Ag4Cl2IBr [Fmm2] by GW (G0W0@HSE06) → calculated Eg 2.95 eV
Mg2Pt4B [Cmmm] by DFT-r2SCAN → calculated Eg 0.00 eV